Calculated properties

MgSe₇Y₄ (space group Cm), +1% uniaxial strain parallel to [010]
functional: r2SCAN
atomic volume: 25.3 A^3/atom

Ba₂Ga (space group I4/mmm)
functional: WC
DOS within ~0.2 eV of E_F: 0.717 states/eV per atom
average v_F: 4.866 10⁵ m/s

Hf₃ScTa₂ (space group P6̄2m)
functional: rMS-RPBEl
theoretical bandgap energy: 0.00 eV

YAuGa (space group P63/mmc)
functional: MACE-MPA-0 (machine-learned potential)
bulk elastic modulus: 83 GPa